InAl2P2As (P3m1), constrained to the GaAl2P2As lattice
functional: B3PW91
calculated min. direct gap: 2.090 eV